{"formula": "WMnAl2O8", "sg": "Cmmm", "case": "neutral manganese antisite on the aluminum site, supercell of 48 atoms", "xc": "r2SCAN+rVV10", "net μ_spin per cell [μB]": 16, "largest local magnetic moment (spin contribution) [μB]": 3.180}
{"formula": "AlGa3P3As", "sg": "Pmm2", "case": "neutral vacant gallium site (site 2 of 3), supercell of 32 atoms", "xc": "DFT (LDA)", "remark": "doubtful", "net μ_spin per cell [μB]": 0.181, "largest local magnetic moment (spin contribution) [μB]": 0.019}
{"formula": "CaLa2RuO6", "sg": "P21/c", "case": "Sn substituting for Ca, 1 in 4", "xc": "DFT (PBEsol)", "net μ_spin per cell [μB]": 6, "largest local magnetic moment (spin contribution) [μB]": 0.973}
{"formula": "Mg2HfSnO6", "sg": "R3", "case": "neutral Mg vacancy (site 1 of 2), 40-atom cell", "xc": "DFT (r2SCAN)", "net μ_spin per cell [μB]": 2, "largest local magnetic moment (spin contribution) [μB]": 0.293}
{"formula": "NaHCN2", "sg": "Pbcm", "case": "neutral vacant nitrogen site (3-fold site), supercell of 40 atoms", "xc": "SCAN+rVV10", "net μ_spin per cell [μB]": 0.998, "largest local magnetic moment (spin contribution) [μB]": 0.285}
{"formula": "Ga2Ca3O6", "sg": "I4/mmm", "case": "nitrogen incorporated on the oxygen sublattice (2-fold site), 16.7% N substitution", "xc": "DFT (LDA)", "net μ_spin per cell [μB]": 1, "largest local magnetic moment (spin contribution) [μB]": 0.529}
{"formula": "rhombohedral lanthanum gallium oxide", "case": "vanadium incorporated on the lanthanum sublattice, 1-in-6 replacement", "xc": "DFT (r2SCAN)", "net μ_spin per cell [μB]": 2, "largest local magnetic moment (spin contribution) [μB]": 1.605}
{"formula": "AlGaMnO4", "sg": "Cmcm", "case": "neutral gallium antisite on the manganese site, supercell of 28 atoms", "xc": "DFT (r2SCAN)", "remark": "not the ground state; doubtful: the moment doesn't fit the electron count, so bands are partly filled on this k-mesh", "net μ_spin per cell [μB]": 15, "largest local magnetic moment (spin contribution) [μB]": 4.411}